Relaxed structures from a DFT study of Ni on Si's site at the Si core of the Frank partial of vacancy type in SiC (P63mc)

They can include metastable forms and reference structures, such as a clean host or a free molecule. Learned potentials proposed many of the starting structures, and made any amorphous part.

The defect in the perfect supercell (C384NiSi383, net moment 2 μB), relaxed in r2SCAN:
768
Lattice="15.992 -20.1532 0 15.992 20.1532 0 0 0 12.3107" pbc="T T T"
Si 17.764 -17.634 -0.001
C 17.768 -15.738 0
Si 15.991 -15.114 0
C 10.661 -13.226 0
C 15.992 -13.225 0
C 21.322 -13.227 0
Si 14.215 -12.595 0
Si 19.546 -12.596 0
C 8.884 -10.702 0
C 14.215 -10.7 0
C 19.547 -10.701 0
Si 10.661 -10.078 0
Si 15.992 -10.077 0
Si 21.324 -10.077 0
C 10.661 -8.189 0
C 15.992 -8.188 0
C 21.324 -8.189 0
Si 7.108 -7.561 0
Si 12.438 -7.558 0
Si 17.77 -7.558 0
Si 23.101 -7.558 0
C 7.107 -5.665 0
C 12.438 -5.663 0
C 17.77 -5.663 0
C 23.102 -5.663 0
Si 5.329 -5.045 0
Si 10.661 -5.04 0
Si 15.992 -5.039 0
Si 21.324 -5.039 0
Si 26.658 -5.038 0.001
C 5.325 -3.155 0.002
C 10.659 -3.151 0
C 15.992 -3.151 0
C 21.324 -3.151 0
C 26.658 -3.149 0.001
Si 8.882 -2.52 0.001
Si 14.215 -2.52 0
Si 19.547 -2.52 0
Si 24.88 -2.519 0.001
C 3.545 -0.631 0
C 8.882 -0.626 0.001
C 14.214 -0.625 0
C 19.546 -0.626 0
C 24.878 -0.625 0
Si 5.324 -0.004 0.001
Si 10.659 -0.002 0
Si 15.991 -0.002 0
Si 21.323 -0.002 0
Si 26.654 0 0
C 5.327 1.885 0
C 10.659 1.887 0
C 15.991 1.886 0
C 21.322 1.886 0
C 26.653 1.889 0
Si 7.104 2.517 0
Si 12.437 2.518 0
Si 17.768 2.517 0
Si 23.099 2.518 0
Si 28.43 2.521 -0.001
C 7.106 4.412 0
C 12.437 4.412 0
C 17.768 4.412 0
C 23.099 4.412 0
C 28.43 4.416 0
Si 5.329 5.037 0
Si 10.66 5.036 0
Si 15.991 5.035 0
Si 21.322 5.035 0
Si 26.653 5.038 0
C 10.661 6.925 0
C 15.992 6.924 0
C 21.323 6.924 0
Si 8.884 7.557 0
Si 14.215 7.555 0
Si 19.546 7.553 0
Si 24.876 7.556 0
C 14.215 9.45 0
C 19.546 9.447 0
C 8.886 9.452 0
Si 10.663 10.076 0
Si 15.992 10.072 0
Si 21.323 10.071 -0.001
C 10.664 11.965 0
C 15.993 11.96 0
Si 12.442 12.597 0.001
C 12.444 14.492 0.001
Si 16.009 15.113 0.001
Si 14.229 17.649 0.004
Si 15.103 -17.631 1.539
C 15.103 -15.736 1.539
Si 13.326 -15.114 1.539
Si 18.656 -15.115 1.539
C 13.326 -13.225 1.539
C 18.657 -13.226 1.539
Si 11.549 -12.595 1.539
Si 16.88 -12.595 1.539
C 11.55 -10.701 1.539
C 16.881 -10.7 1.539
C 22.212 -10.701 1.539
Si 7.996 -10.079 1.539
Si 13.327 -10.077 1.539
Si 18.658 -10.077 1.539
C 7.996 -8.19 1.539
C 13.327 -8.188 1.539
C 18.658 -8.188 1.539
C 23.99 -8.189 1.539
Si 9.773 -7.558 1.539
Si 15.104 -7.557 1.539
Si 20.435 -7.558 1.539
Si 25.767 -7.557 1.539
C 9.772 -5.663 1.539
C 15.103 -5.663 1.539
C 20.436 -5.663 1.539
C 25.768 -5.662 1.539
Si 7.994 -5.041 1.539
Si 13.326 -5.039 1.539
Si 18.658 -5.04 1.539
Si 23.991 -5.039 1.539
C 2.704 -3.21 1.54
C 7.991 -3.152 1.539
C 13.326 -3.151 1.539
C 18.658 -3.151 1.539
C 23.991 -3.151 1.539
C 29.331 -3.145 1.539
Si 6.212 -2.521 1.539
Si 11.549 -2.52 1.539
Si 16.881 -2.52 1.539
Si 22.213 -2.52 1.539
Si 27.549 -2.517 1.539
C 0.852 -0.56 1.539
C 6.214 -0.627 1.539
C 11.548 -0.625 1.539
C 16.88 -0.626 1.539
C 22.212 -0.625 1.539
C 27.543 -0.623 1.539
Si 2.651 -0.013 1.539
Si 7.992 -0.003 1.539
Si 13.325 -0.002 1.539
Si 18.657 -0.002 1.539
Si 23.989 -0.001 1.539
Si 29.319 0.005 1.539
C 2.659 1.885 1.539
C 7.993 1.886 1.539
C 13.325 1.887 1.539
C 18.657 1.886 1.539
C 23.988 1.887 1.539
C 29.317 1.892 1.539
Si 4.438 2.516 1.539
Si 9.771 2.518 1.539
Si 15.102 2.517 1.539
Si 20.434 2.517 1.539
Si 25.765 2.519 1.539
C 4.44 4.412 1.539
C 9.771 4.413 1.539
C 15.102 4.412 1.539
C 20.434 4.412 1.539
C 25.765 4.414 1.539
Si 7.995 5.036 1.539
Si 13.326 5.036 1.539
Si 18.657 5.035 1.539
Si 23.988 5.036 1.539
C 7.996 6.925 1.539
C 13.326 6.925 1.539
C 18.657 6.923 1.539
C 23.988 6.925 1.539
Si 6.219 7.557 1.539
Si 11.55 7.557 1.539
Si 16.88 7.554 1.539
Si 22.211 7.554 1.539
C 16.881 9.448 1.539
C 22.212 9.449 1.539
C 11.551 9.452 1.539
Si 7.997 10.076 1.539
Si 13.328 10.075 1.539
Si 18.658 10.069 1.539
C 13.33 11.965 1.539
C 18.659 11.957 1.539
Si 15.108 12.596 1.539
Si 20.438 12.583 1.539
C 15.114 14.493 1.539
C 20.443 14.473 1.539
Si 13.337 15.118 1.539
Si 18.658 15.083 1.539
Ni 16.878 17.631 1.538
Si 15.985 -20.148 3.084
C 15.986 -18.254 3.085
Si 17.764 -17.634 3.079
C 17.768 -15.738 3.078
Si 15.991 -15.114 3.078
C 10.661 -13.226 3.078
C 15.992 -13.225 3.078
C 21.322 -13.227 3.078
Si 14.215 -12.595 3.078
Si 19.546 -12.596 3.078
C 8.884 -10.702 3.078
C 14.215 -10.7 3.078
C 19.547 -10.701 3.078
Si 10.661 -10.078 3.078
Si 15.992 -10.077 3.078
Si 21.324 -10.077 3.078
C 10.661 -8.189 3.078
C 15.992 -8.188 3.078
C 21.324 -8.189 3.078
Si 7.108 -7.561 3.078
Si 12.438 -7.558 3.078
Si 17.77 -7.558 3.078
Si 23.101 -7.558 3.078
C 7.107 -5.665 3.078
C 12.438 -5.663 3.078
C 17.77 -5.663 3.078
C 23.102 -5.663 3.078
Si 5.329 -5.045 3.078
Si 10.661 -5.04 3.078
Si 15.992 -5.039 3.078
Si 21.324 -5.039 3.078
Si 26.658 -5.038 3.077
C 5.325 -3.155 3.077
C 10.659 -3.151 3.077
C 15.992 -3.151 3.078
C 21.324 -3.151 3.078
C 26.658 -3.149 3.076
Si 3.534 -2.523 3.088
Si 8.882 -2.52 3.077
Si 14.215 -2.52 3.078
Si 19.547 -2.52 3.078
Si 24.88 -2.519 3.077
C 3.545 -0.63 3.078
C 8.882 -0.626 3.077
C 14.214 -0.625 3.078
C 19.546 -0.626 3.078
C 24.878 -0.625 3.078
C 30.201 -0.616 3.082
Si 5.324 -0.004 3.077
Si 10.659 -0.002 3.078
Si 15.991 -0.002 3.078
Si 21.323 -0.002 3.078
Si 26.654 0 3.078
C 5.327 1.885 3.078
C 10.659 1.887 3.078
C 15.991 1.886 3.078
C 21.322 1.886 3.078
C 26.653 1.889 3.078
Si 7.104 2.517 3.078
Si 12.437 2.518 3.078
Si 17.768 2.517 3.078
Si 23.099 2.518 3.078
Si 28.43 2.521 3.078
C 7.106 4.412 3.078
C 12.437 4.412 3.078
C 17.768 4.412 3.078
C 23.099 4.412 3.078
C 28.43 4.416 3.078
Si 5.329 5.037 3.078
Si 10.66 5.036 3.078
Si 15.991 5.035 3.078
Si 21.322 5.035 3.078
Si 26.653 5.038 3.078
C 10.661 6.925 3.078
C 15.992 6.924 3.078
C 21.323 6.924 3.078
Si 8.884 7.557 3.078
Si 14.215 7.555 3.078
Si 19.546 7.553 3.078
Si 24.876 7.556 3.078
C 14.215 9.45 3.078
C 19.546 9.447 3.078
C 8.886 9.452 3.078
Si 10.663 10.076 3.078
Si 15.992 10.072 3.078
Si 21.323 10.07 3.079
C 10.664 11.965 3.078
C 15.993 11.96 3.078
C 21.324 11.958 3.08
Si 12.442 12.597 3.077
Si 17.772 12.585 3.081
C 12.444 14.492 3.076
C 17.776 14.476 3.082
Si 16.009 15.113 3.077
Si 14.229 17.649 3.073
C 15.994 16.989 3.15
Si 15.1 -17.627 4.62
C 15.101 -15.733 4.619
Si 13.325 -15.113 4.617
Si 18.656 -15.115 4.617
C 13.326 -13.224 4.617
C 18.657 -13.226 4.617
Si 11.549 -12.595 4.617
Si 16.881 -12.594 4.617
C 11.55 -10.7 4.617
C 16.881 -10.7 4.617
C 22.212 -10.701 4.616
Si 7.996 -10.079 4.617
Si 13.327 -10.077 4.617
Si 18.658 -10.077 4.617
C 7.997 -8.19 4.617
C 13.327 -8.188 4.617
C 18.658 -8.188 4.617
C 23.99 -8.189 4.616
Si 9.773 -7.558 4.617
Si 15.104 -7.557 4.617
Si 20.436 -7.558 4.617
Si 25.767 -7.557 4.616
C 9.772 -5.663 4.617
C 15.104 -5.663 4.617
C 20.436 -5.663 4.617
C 25.768 -5.662 4.616
Si 7.995 -5.041 4.617
Si 13.326 -5.039 4.616
Si 18.658 -5.04 4.617
Si 23.991 -5.039 4.616
C 2.667 -3.154 4.629
C 7.993 -3.152 4.616
C 13.326 -3.151 4.616
C 18.658 -3.151 4.617
C 23.991 -3.151 4.616
C 29.325 -3.149 4.617
Si 6.216 -2.52 4.618
Si 11.549 -2.52 4.616
Si 16.881 -2.52 4.617
Si 22.213 -2.52 4.616
Si 27.545 -2.517 4.615
C 0.886 -0.619 4.624
C 6.216 -0.626 4.616
C 11.548 -0.625 4.616
C 16.88 -0.626 4.617
C 22.212 -0.625 4.616
C 27.541 -0.623 4.618
Si 2.661 0.001 4.618
Si 7.993 -0.002 4.616
Si 13.325 -0.002 4.616
Si 18.657 -0.002 4.617
Si 23.988 -0.001 4.616
Si 29.316 0.003 4.62
C 2.664 1.889 4.617
C 7.994 1.887 4.616
C 13.325 1.887 4.617
C 18.657 1.886 4.617
C 23.988 1.887 4.617
C 29.316 1.892 4.619
Si 4.44 2.519 4.617
Si 9.771 2.518 4.616
Si 15.102 2.517 4.617
Si 20.434 2.517 4.617
Si 25.764 2.519 4.617
C 4.441 4.414 4.617
C 9.772 4.413 4.617
C 15.102 4.412 4.617
C 20.434 4.412 4.617
C 25.764 4.414 4.617
Si 7.995 5.037 4.616
Si 13.326 5.036 4.617
Si 18.657 5.035 4.617
Si 23.988 5.036 4.617
C 7.996 6.926 4.616
C 13.326 6.925 4.617
C 18.657 6.923 4.617
C 23.988 6.925 4.617
Si 6.219 7.557 4.616
Si 11.55 7.556 4.617
Si 16.88 7.554 4.617
Si 22.211 7.554 4.617
C 16.881 9.449 4.617
C 22.212 9.449 4.617
C 11.55 9.451 4.617
Si 7.997 10.076 4.616
Si 13.327 10.075 4.616
Si 18.658 10.071 4.618
C 13.328 11.963 4.616
C 18.66 11.958 4.619
Si 15.106 12.592 4.617
Si 20.435 12.591 4.617
C 15.107 14.486 4.619
C 20.436 14.486 4.618
Si 13.333 15.115 4.615
Si 18.659 15.11 4.619
Si 16.889 17.643 4.634
Si 15.991 -20.149 6.158
C 15.99 -18.26 6.157
Si 17.767 -17.632 6.156
C 17.768 -15.737 6.156
Si 15.991 -15.112 6.156
C 10.661 -13.226 6.155
C 15.992 -13.224 6.156
C 21.323 -13.227 6.155
Si 14.215 -12.594 6.155
Si 19.546 -12.595 6.155
C 8.885 -10.702 6.155
C 14.215 -10.7 6.155
C 19.547 -10.701 6.155
Si 10.661 -10.077 6.155
Si 15.992 -10.076 6.155
Si 21.324 -10.077 6.155
C 10.662 -8.189 6.155
C 15.993 -8.188 6.155
C 21.324 -8.189 6.155
Si 7.108 -7.56 6.156
Si 12.438 -7.558 6.155
Si 17.77 -7.557 6.155
Si 23.101 -7.558 6.155
C 7.108 -5.665 6.156
C 12.438 -5.663 6.155
C 17.77 -5.663 6.155
C 23.102 -5.663 6.155
Si 5.332 -5.041 6.156
Si 10.661 -5.04 6.155
Si 15.992 -5.039 6.155
Si 21.325 -5.039 6.155
Si 26.657 -5.039 6.155
C 5.333 -3.152 6.157
C 10.66 -3.151 6.155
C 15.992 -3.151 6.155
C 21.324 -3.151 6.155
C 26.656 -3.15 6.155
Si 3.558 -2.52 6.16
Si 8.883 -2.52 6.155
Si 14.214 -2.52 6.155
Si 19.547 -2.52 6.155
Si 24.878 -2.519 6.155
C 3.553 -0.624 6.156
C 8.883 -0.625 6.155
C 14.214 -0.625 6.155
C 19.546 -0.626 6.155
C 24.876 -0.625 6.156
C 30.207 -0.622 6.156
Si 5.329 -0.001 6.156
Si 10.66 -0.002 6.155
Si 15.991 -0.002 6.155
Si 21.323 -0.002 6.155
Si 26.652 0 6.156
C 5.329 1.888 6.155
C 10.66 1.887 6.155
C 15.991 1.886 6.155
C 21.322 1.886 6.155
C 26.652 1.889 6.156
Si 7.106 2.519 6.155
Si 12.437 2.518 6.155
Si 17.768 2.517 6.155
Si 23.099 2.518 6.155
Si 28.428 2.521 6.156
C 7.107 4.413 6.155
C 12.437 4.412 6.155
C 17.768 4.411 6.155
C 23.099 4.412 6.155
C 28.429 4.416 6.156
Si 5.33 5.038 6.155
Si 10.66 5.037 6.155
Si 15.991 5.035 6.155
Si 21.322 5.035 6.155
Si 26.652 5.038 6.156
C 10.661 6.925 6.155
C 15.992 6.924 6.155
C 21.323 6.923 6.156
Si 8.884 7.557 6.155
Si 14.215 7.556 6.155
Si 19.546 7.554 6.156
Si 24.876 7.557 6.155
C 19.547 9.448 6.156
C 8.885 9.452 6.155
C 14.216 9.45 6.155
Si 10.662 10.075 6.155
Si 15.993 10.073 6.155
Si 21.323 10.073 6.156
C 10.663 11.965 6.155
C 15.994 11.962 6.156
C 21.324 11.962 6.156
Si 12.441 12.596 6.155
Si 17.77 12.592 6.156
C 12.442 14.491 6.154
C 17.77 14.488 6.157
Si 15.995 15.115 6.156
C 15.994 17.004 6.168
Si 14.22 17.637 6.157
Si 15.101 -17.63 7.694
C 15.102 -15.736 7.694
Si 13.325 -15.113 7.694
Si 18.657 -15.114 7.694
C 13.326 -13.225 7.694
C 18.657 -13.226 7.694
Si 11.549 -12.595 7.694
Si 16.881 -12.594 7.694
C 11.55 -10.7 7.694
C 16.881 -10.699 7.694
C 22.212 -10.701 7.694
Si 7.996 -10.079 7.694
Si 13.327 -10.077 7.694
Si 18.658 -10.077 7.694
C 7.997 -8.19 7.694
C 13.327 -8.188 7.694
C 18.659 -8.188 7.694
C 23.99 -8.189 7.694
Si 9.773 -7.558 7.694
Si 15.104 -7.557 7.694
Si 20.436 -7.558 7.694
Si 25.767 -7.558 7.694
C 9.773 -5.664 7.694
C 15.104 -5.663 7.694
C 20.436 -5.663 7.694
C 25.768 -5.663 7.694
Si 7.997 -5.041 7.694
Si 13.326 -5.039 7.694
Si 18.658 -5.04 7.694
Si 23.991 -5.039 7.694
C 2.668 -3.151 7.694
C 7.997 -3.152 7.694
C 13.326 -3.151 7.694
C 18.658 -3.151 7.694
C 23.991 -3.151 7.694
C 29.32 -3.15 7.694
Si 6.221 -2.52 7.694
Si 11.549 -2.52 7.694
Si 16.881 -2.52 7.694
Si 22.213 -2.52 7.694
Si 27.544 -2.518 7.694
C 0.889 -0.621 7.694
C 6.218 -0.625 7.694
C 11.548 -0.625 7.694
C 16.88 -0.626 7.694
C 22.211 -0.626 7.694
C 27.541 -0.624 7.694
Si 2.665 0.001 7.694
Si 7.995 -0.001 7.694
Si 13.325 -0.002 7.694
Si 18.657 -0.002 7.694
Si 23.988 -0.001 7.694
Si 29.318 0.002 7.694
C 2.664 1.89 7.694
C 7.995 1.887 7.694
C 13.325 1.887 7.694
C 18.657 1.886 7.694
C 23.987 1.887 7.694
C 29.317 1.891 7.694
Si 4.441 2.52 7.694
Si 9.771 2.518 7.694
Si 15.102 2.517 7.694
Si 20.434 2.517 7.694
Si 25.764 2.519 7.694
C 4.441 4.414 7.694
C 9.772 4.413 7.694
C 15.102 4.412 7.694
C 20.434 4.412 7.694
C 25.764 4.414 7.694
Si 7.995 5.037 7.694
Si 13.326 5.036 7.694
Si 18.657 5.035 7.694
Si 23.987 5.037 7.694
C 7.996 6.926 7.694
C 13.326 6.925 7.694
C 18.657 6.923 7.694
C 23.988 6.925 7.694
Si 6.219 7.557 7.694
Si 11.55 7.556 7.694
Si 16.88 7.555 7.694
Si 22.211 7.555 7.694
C 16.881 9.449 7.694
C 22.212 9.45 7.694
C 11.55 9.451 7.694
Si 7.997 10.076 7.694
Si 13.327 10.075 7.694
Si 18.658 10.072 7.694
C 13.328 11.964 7.694
C 18.659 11.961 7.694
Si 15.105 12.594 7.694
Si 20.435 12.593 7.694
C 15.105 14.489 7.694
C 20.435 14.488 7.694
Si 13.329 15.115 7.694
Si 18.659 15.113 7.694
Si 16.884 17.637 7.694
Si 15.991 -20.149 9.231
C 15.99 -18.26 9.231
Si 17.767 -17.632 9.233
C 17.768 -15.737 9.233
Si 15.991 -15.112 9.232
C 10.661 -13.226 9.233
C 15.992 -13.224 9.233
C 21.323 -13.227 9.233
Si 14.215 -12.594 9.233
Si 19.546 -12.595 9.233
C 8.885 -10.702 9.233
C 14.215 -10.7 9.233
C 19.547 -10.701 9.233
Si 10.661 -10.077 9.233
Si 15.992 -10.076 9.233
Si 21.324 -10.077 9.233
C 10.662 -8.189 9.233
C 15.993 -8.188 9.233
C 21.324 -8.189 9.233
Si 7.108 -7.56 9.233
Si 12.438 -7.558 9.233
Si 17.77 -7.557 9.233
Si 23.101 -7.558 9.233
C 7.108 -5.665 9.233
C 12.438 -5.663 9.233
C 17.77 -5.663 9.233
C 23.102 -5.663 9.233
Si 5.332 -5.041 9.233
Si 10.661 -5.04 9.233
Si 15.992 -5.039 9.233
Si 21.325 -5.039 9.233
Si 26.657 -5.039 9.233
C 5.332 -3.152 9.232
C 10.66 -3.151 9.234
C 15.992 -3.151 9.233
C 21.324 -3.151 9.233
C 26.656 -3.15 9.233
Si 3.557 -2.52 9.229
Si 8.883 -2.52 9.233
Si 14.214 -2.52 9.233
Si 19.547 -2.52 9.233
Si 24.878 -2.519 9.233
C 3.553 -0.624 9.233
C 8.883 -0.625 9.234
C 14.214 -0.625 9.233
C 19.546 -0.626 9.233
C 24.876 -0.625 9.233
C 30.207 -0.622 9.232
Si 5.329 -0.001 9.233
Si 10.66 -0.002 9.233
Si 15.991 -0.002 9.233
Si 21.323 -0.002 9.233
Si 26.652 0 9.232
C 5.329 1.888 9.233
C 10.66 1.887 9.233
C 15.991 1.886 9.233
C 21.322 1.886 9.233
C 26.652 1.889 9.233
Si 7.106 2.519 9.233
Si 12.437 2.518 9.233
Si 17.768 2.517 9.233
Si 23.099 2.518 9.233
Si 28.428 2.521 9.232
C 7.107 4.413 9.233
C 12.437 4.412 9.233
C 17.768 4.411 9.233
C 23.099 4.412 9.233
C 28.429 4.416 9.233
Si 5.33 5.037 9.233
Si 10.66 5.037 9.233
Si 15.991 5.035 9.233
Si 21.322 5.035 9.233
Si 26.652 5.038 9.233
C 10.661 6.925 9.233
C 15.992 6.924 9.233
C 21.323 6.923 9.233
Si 8.884 7.557 9.233
Si 14.215 7.555 9.233
Si 19.546 7.554 9.233
Si 24.876 7.557 9.233
C 19.547 9.448 9.232
C 8.885 9.452 9.233
C 14.216 9.45 9.233
Si 10.662 10.075 9.233
Si 15.993 10.073 9.233
Si 21.323 10.073 9.233
C 10.663 11.965 9.233
C 15.994 11.961 9.232
C 21.324 11.962 9.233
Si 12.441 12.596 9.233
Si 17.77 12.592 9.232
C 12.442 14.491 9.234
C 17.77 14.488 9.232
Si 15.995 15.115 9.232
C 15.994 17.004 9.221
Si 14.219 17.636 9.231
Si 15.1 -17.627 10.768
C 15.101 -15.734 10.77
Si 13.325 -15.113 10.771
Si 18.656 -15.115 10.772
C 13.326 -13.224 10.772
C 18.657 -13.226 10.772
Si 11.549 -12.595 10.772
Si 16.881 -12.595 10.772
C 11.55 -10.7 10.772
C 16.881 -10.7 10.772
C 22.212 -10.701 10.772
Si 7.996 -10.079 10.772
Si 13.327 -10.077 10.772
Si 18.658 -10.077 10.772
C 7.997 -8.19 10.772
C 13.327 -8.188 10.772
C 18.658 -8.188 10.772
C 23.99 -8.189 10.772
Si 9.773 -7.558 10.772
Si 15.104 -7.557 10.772
Si 20.436 -7.558 10.772
Si 25.767 -7.557 10.772
C 9.772 -5.663 10.772
C 15.104 -5.663 10.772
C 20.436 -5.663 10.772
C 25.768 -5.662 10.773
Si 7.995 -5.041 10.772
Si 13.326 -5.039 10.772
Si 18.658 -5.04 10.772
Si 23.991 -5.039 10.772
C 2.667 -3.154 10.76
C 7.993 -3.152 10.773
C 13.326 -3.151 10.772
C 18.658 -3.151 10.772
C 23.991 -3.151 10.772
C 29.324 -3.149 10.771
Si 6.215 -2.52 10.771
Si 11.549 -2.52 10.772
Si 16.881 -2.52 10.772
Si 22.213 -2.52 10.772
Si 27.545 -2.517 10.773
C 0.886 -0.619 10.765
C 6.216 -0.626 10.773
C 11.548 -0.625 10.772
C 16.88 -0.626 10.772
C 22.212 -0.625 10.772
C 27.541 -0.623 10.771
Si 2.661 0.001 10.771
Si 7.993 -0.002 10.773
Si 13.325 -0.002 10.772
Si 18.657 -0.002 10.772
Si 23.988 -0.001 10.772
Si 29.316 0.003 10.769
C 2.664 1.889 10.772
C 7.994 1.887 10.772
C 13.325 1.887 10.772
C 18.657 1.886 10.772
C 23.988 1.887 10.772
C 29.316 1.892 10.77
Si 4.44 2.519 10.772
Si 9.771 2.518 10.772
Si 15.102 2.517 10.772
Si 20.434 2.517 10.772
Si 25.764 2.519 10.772
C 4.441 4.414 10.772
C 9.772 4.413 10.772
C 15.102 4.412 10.772
C 20.434 4.412 10.772
C 25.764 4.414 10.772
Si 7.995 5.037 10.772
Si 13.326 5.036 10.772
Si 18.657 5.035 10.772
Si 23.988 5.036 10.772
C 7.996 6.926 10.772
C 13.326 6.925 10.772
C 18.657 6.923 10.772
C 23.988 6.925 10.772
Si 6.219 7.557 10.772
Si 11.55 7.556 10.772
Si 16.88 7.554 10.772
Si 22.211 7.554 10.771
C 16.881 9.449 10.772
C 22.212 9.449 10.771
C 11.55 9.451 10.772
Si 7.997 10.076 10.772
Si 13.327 10.074 10.772
Si 18.658 10.071 10.771
C 13.328 11.963 10.772
C 18.659 11.958 10.77
Si 15.106 12.592 10.771
Si 20.435 12.591 10.771
C 15.107 14.486 10.77
C 20.436 14.486 10.771
Si 13.333 15.115 10.773
Si 18.659 15.11 10.77
Si 16.888 17.643 10.755
C 15.993 16.988 12.238
Si 15.985 -20.148 12.304
C 15.986 -18.254 12.304
Si 3.534 -2.523 12.301
C 30.201 -0.616 12.306
C 21.324 11.958 12.309
Si 17.772 12.585 12.308
C 17.776 14.476 12.306
